Ag at the [0001] Σ13 (31-40) symmetric tilt grain boundary in hcp Ru, substituting for Ru 0.9 Å from the boundary plane, one solute atom per 0.83 nm² by r2SCAN meta-GGA (remark: this method missed its lab check) -> solute binding energy relative to a substitutional site in bulk Ru, negative if bound -0.99 eV
Mn at the coincidence interface of Ru(0001) with Ti(0001), one solute atom per 1.01 nm², matched at 16:13 surface cells, rotated by 13.9°, Ti strained by 2.2% and 2.2% by r2SCAN meta-GGA (remark: not checked against measurements; an idealized interface, with no sites tried inside the Ti) -> segregation energy at the preferred site with respect to the substitutional position in bulk Ru (negative = exothermic) -0.19 eV
Si dopant at the coincidence-site-lattice interface between Ru(0001) and two stacked graphene sheets, one solute atom per 0.82 nm², matched at 13:16 surface cells, rotated by 13.9°, graphene strained by -1% and -1% by rev-vdW-DF2 (remark: not checked against measurements; an idealized interface, with no sites tried inside the graphene) -> segregation energy at the preferred site with respect to the substitutional position in bulk Ru (negative = exothermic) -1.13 eV